DFT results

compound, case, functional, remark, result
an isolated pair of neutral Zn and Ba atoms, "lowest electronic state found, head-on collision, by centre-of-mass energy", scalar-relativistic LDA, not checked against measurements, distance of closest approach (at 1000 eV) 0.649 Å; distance of closest approach (at 3000 eV) 0.4626 Å
an isolated pair of neutral Cu and In atoms, "lowest electronic state found, head-on collision, by centre-of-mass energy", scalar-relativistic LDA, not checked against measurements, distance of closest approach (at 1 eV) 1.808 Å; distance of closest approach (at 3 eV) 1.724 Å; distance of closest approach (at 10 eV) 1.559 Å; distance of closest approach (at 30 eV) 1.350 Å; distance of closest approach (at 100 eV) 1.096 Å; distance of closest approach (at 300 eV) 0.858 Å